First-principles data

tetragonal silver antimonide (Ag$_4$Sb) (I4/m) by r²SCAN => ε″ (interband, 3 eV) 9.2, ε″ (interband, 5 eV) 5.1